Calculated properties

formula, space group, system, method, remark, result
4H-silicon carbide, #186, "(F_{C} + Nᵢ) complex, 4H polytype, charge +1, spin 1/2, on the hexagonal site of C, about Cs symmetry, nucleus: C with 4 Si at 1.87 to 1.90 Å, 2.53 Å from the atom with the most spin", HSE, "a lower, rearranged state exists", isotropic ¹³C hyperfine coupling constant 32.4 MHz; axial component b of the carbon-13 hyperfine tensor (A∥ = a + 2b) 9.54 MHz; N↑ − N↓ in the atom's Voronoi cell 0.085 electrons; s-orbital spin population in the atom's PAW sphere 0.006 electrons; p contribution to the site's PAW-sphere spin magnetisation 0.050 electrons
diamond (carbon), -, "(As_{C} + V_{C}) complex, charge +1, spin 1, about D3d symmetry, nucleus: C with 4 C at 1.53 to 1.55 Å, 2.44 Å from the atom with the most spin, mean of 12 alike", r2SCAN on HSE06 geometries, in a test radical the isotropic part was over 25% off the all-electron value, isotropic ¹³C hyperfine coupling constant 3.88 MHz; axial component b of the carbon-13 hyperfine tensor (A∥ = a + 2b) 1.41 MHz